Calculated properties

formula, case, functional, remark, gallium-71 quadrupolar coupling C_Q [MHz], quadrupolar asymmetry
melt-quenched amorphous InGaZnO4 (quench rate 3 K/ps), "Ga atom (neighbours O at 1.82, 1.83 and 1.89 Å; H at 1.63 Å; nearest metal Ga at 3.11 Å; 1.63 Å from the defect) at an O vacancy holding one H (charge +1; as H on metal; the missing O was bonded to 1 Ga and 3 Zn; nearest metals Ga at 1.8 Å, Zn at 1.9 Å, Zn at 2.9 Å, Zn at 3.1 Å and Ga at 3.3 Å)", HSE06 on r2SCAN geometries, such values missed their lab check; a learned potential made the glass; includes a lasting rearrangement of the glass, 14.5, 0.76